Calculated properties

Cd at the Ga position in Zr<sub>2</sub>GaC (space group R-3m, no. 166) (14.3% Cd) was studied in r2SCAN meta-GGA, where its average DOS within approximately ±0.4 eV of the Fermi level equals 0.375 states/eV per atom.
A neutral C monovacancy (site 5 of 5) in ZrTi<sub>3</sub>CrC<sub>5</sub> (space group R3m, no. 160) (40-atom cell) was studied in GGA-PBEsol, where its average DOS within approximately ±0.4 eV of the Fermi level equals 0.326 states/eV per atom, its spin polarization P close to the Fermi level equals 14.95 %, its net spin magnetisation per cell equals 1.605 μB and its largest on-site spin moment equals 1.216 μB.
RhPt<sub>2</sub>Al<sub>4</sub> (space group C2/m, no. 12) was studied in SG4, where its average DOS within approximately ±0.4 eV of the Fermi level equals 0.178 states/eV per atom.
Within GGA-PBEsol, Co substituting for Ni in YNi3Cu2 (space group P6/mmm) (1 in 18) is found to have an average DOS within approximately ±0.4 eV of the Fermi level of 0.812 states/eV per atom, a spin polarization P close to the Fermi level of -8.39 %, a net spin magnetisation per cell of 1.462 μB and a largest on-site spin moment of 1.029 μB.
A neutral Al antisite on the Mo site (8-fold site) in TaWMo<sub>4</sub>Al<sub>2</sub> (space group R-3m, no. 166) (32-atom cell) was studied in AM05, where its average DOS within approximately ±0.4 eV of the Fermi level equals 0.884 states/eV per atom.
Within v2-sregTM, a neutral Ti antisite on the As site (next to 3 Ti and 3 Zr) in Zr<sub>3</sub>TiSb<sub>2</sub>As<sub>2</sub> (space group P3m1, no. 156) (32-atom cell) is found to have an average DOS within approximately ±0.4 eV of the Fermi level of 0.569 states/eV per atom.
Ge substituting for As in ScAsTe (space group P4/nmm) (1 in 8) was studied in r2SCAN+SOC, where its average DOS within approximately ±0.4 eV of the Fermi level equals 0.300 states/eV per atom.
Zr at the vanadium position in VIr<sub>3</sub> (space group Pm-3m, no. 221) (25% Zr) was studied in GGA-PBEsol, where its average DOS within approximately ±0.4 eV of the Fermi level equals 0.568 states/eV per atom.
BaTiP2 (space group P4/nmm) was studied in DFT-LDA, where its average DOS within approximately ±0.4 eV of the Fermi level equals 0.178 states/eV per atom.
Ti3SiCN (space group P-3m1) was studied in SG4, where its average DOS within approximately ±0.4 eV of the Fermi level equals 0.344 states/eV per atom.
Within r2SCAN meta-GGA, a neutral Fe vacancy in Zr2FeNi9 (space group P4/mmm) (48-atom cell) is found to have an average DOS within approximately ±0.4 eV of the Fermi level of 0.460 states/eV per atom, a spin polarization P close to the Fermi level of -46.31 %, a net spin magnetisation per cell of 18.1 μB and a largest on-site spin moment of 3.321 μB.
La<sub>3</sub>Rh<sub>2</sub> (space group R-3, no. 148) was studied in GGA-PBEsol, where its average DOS within approximately ±0.4 eV of the Fermi level equals 0.812 states/eV per atom.
A neutral Pd vacancy (site 2 of 5) in Mg3Pd12Ag (space group P4/mmm) (32-atom cell) was studied in OFR2, where its average DOS within approximately ±0.4 eV of the Fermi level equals 0.849 states/eV per atom.
Zn substituting for Ga (site 1 of 3) in Ba2Pd3Ga4Sn (space group C222) (1 in 12) was studied in HSEsol (remark: doubtful: a reported test of magnetic order or of stability may not show what is said of it), where its average DOS within approximately ±0.4 eV of the Fermi level equals 0.421 states/eV per atom.
Within HSE06 hybrid DFT, Ge at the Fe position (next to 8 Fe) in D03 Fe<sub>3</sub>Ga (16.7% Ge) (remark: doubtful: the cell isn't fully relaxed) is found to have an average DOS within approximately ±0.4 eV of the Fermi level of 0.275 states/eV per atom, a spin polarization P close to the Fermi level of -15.62 %, a net spin magnetisation per cell of 13.73 μB and a largest on-site spin moment of 2.969 μB.
Within r2SCAN+rVV10, Sc at the Al position in L10 manganese aluminum (1 in 16) is found to have an average DOS within approximately ±0.4 eV of the Fermi level of 0.559 states/eV per atom, a spin polarization P close to the Fermi level of -41.02 %, a net spin magnetisation per cell of 42.63 μB and a largest on-site spin moment of 2.886 μB.
Within HSE06 hybrid DFT, Nb<sub>3</sub>GaC (space group Cmcm, no. 63) is found to have an average DOS within approximately ±0.4 eV of the Fermi level of 0.349 states/eV per atom.
Within r2SCAN+SOC, Ti substituting for Hf in Hf3VC4 (space group Pm-3m) (1 in 12) is found to have an average DOS within approximately ±0.4 eV of the Fermi level of 0.330 states/eV per atom.
Within HSEsol, a neutral In monovacancy in Ti<sub>6</sub>InBi (space group Pm-3, no. 200) (32-atom cell) is found to have an average DOS within approximately ±0.4 eV of the Fermi level of 1.129 states/eV per atom.
Within GGA-PBEsol, Pd at the Cu position in MgHfCu<sub>4</sub> (space group F-43m, no. 216) (1 in 16) is found to have an average DOS within approximately ±0.4 eV of the Fermi level of 0.464 states/eV per atom.
Within HSE06 hybrid DFT, Sc<sub>4</sub>Rh<sub>7</sub>Ge<sub>6</sub> (space group Im-3m, no. 229) is found to have an average DOS within approximately ±0.4 eV of the Fermi level of 0.330 states/eV per atom.
Within HSE06 hybrid DFT, a neutral Y vacancy in Mg2YSi2 (space group P4/mmm) (30-atom cell) is found to have an average DOS within approximately ±0.4 eV of the Fermi level of 0.240 states/eV per atom.
A neutral Ru monovacancy (next to 7 Al, 1 P and 6 Ru) in Ru<sub>6</sub>Al<sub>5</sub>P (space group Immm, no. 71) (24-atom cell) was studied in GGA-PBEsol, where its average DOS within approximately ±0.4 eV of the Fermi level equals 0.574 states/eV per atom.
Within GGA-PBEsol, a neutral H interstitial defect in IrPdSi (space group F-43m, no. 216) (48-atom cell) is found to have an average DOS within approximately ±0.4 eV of the Fermi level of 0.335 states/eV per atom.
Sr<sub>3</sub>Pd<sub>7</sub>Si<sub>2</sub> (space group C2/m, no. 12) was studied in GGA-PBEsol, where its average DOS within approximately ±0.4 eV of the Fermi level equals 0.394 states/eV per atom.
Within HSE06 hybrid DFT, a neutral Hf antisite on the Fe site in Hf<sub>2</sub>Mn<sub>3</sub>Fe (space group R-3m, no. 166) (24-atom cell) (remark: doubtful: the average over energy may be far from the value at the Fermi level itself, and can even change the other way) is found to have an average DOS within approximately ±0.4 eV of the Fermi level of 0.447 states/eV per atom.
A neutral Ti monovacancy (15-fold site) in Ti<sub>5</sub>CuSb<sub>2</sub> (space group C2/c, no. 15) (32-atom cell) was studied in HSE06 hybrid DFT, where its average DOS within approximately ±0.4 eV of the Fermi level equals 0.738 states/eV per atom.
Within DFT-LDA, Mg<sub>4</sub>RhCu<sub>3</sub> (space group P4/mmm, no. 123) is found to have an average DOS within approximately ±0.4 eV of the Fermi level of 0.397 states/eV per atom.
Substitutional vanadium in fcc copper (3.7% V) was studied in HSE06 hybrid DFT, where its average DOS within approximately ±0.4 eV of the Fermi level equals 0.279 states/eV per atom, its spin polarization P close to the Fermi level equals 2.76 %, its net spin magnetisation per cell equals 3.098 μB and its largest on-site spin moment equals 2.456 μB.
Within DFT-LDA, Pd2Au2Al (space group I4/mmm) is found to have an average DOS within approximately ±0.4 eV of the Fermi level of 0.316 states/eV per atom.
A neutral Zn vacancy (site 2 of 2) in Ca4Zn3In (space group I4/mmm) (32-atom cell) was studied in HSE06 hybrid DFT, where its average DOS within approximately ±0.4 eV of the Fermi level equals 0.557 states/eV per atom.
A neutral Hf vacancy in Hf2MnIr (space group Fm-3m) (32-atom cell) was studied in AM05, where its average DOS within approximately ±0.4 eV of the Fermi level equals 0.862 states/eV per atom.